Simulation summary

We ran PBEsol + Landauer transport on the Σ51 (551)[1-10] symmetric tilt grain boundary in rock-salt TaC (remark: the same calculation in r2SCAN missed its lab check on pure metals' clean boundaries) and found that its resistance–area product (RA) is 0.899 fΩ m², its mean electron reflectivity is 49.5 % and its specific Landauer conductance (per unit area) is 0.5506 ×10¹⁵ S/m².
When the gas-phase dissociative ionization e⁻ + AsMe3 → AsMe2 + CH3⁺ + 2 e⁻ is calculated with ωB97M-V//ωB97X-D3(BJ) (remark: not checked against measurements), the thermodynamic threshold (T = 0 K) is 12.47 eV.